{"compound": "tetragonal ordered Sn₀.₅Ge₀.₅C₃", "space_group": "P4̄2m, No. 111", "method": "GFN1-xTB (tight binding)", "lowest zone-center optical phonon frequency (negative if imaginary) [1/cm]": 213.5}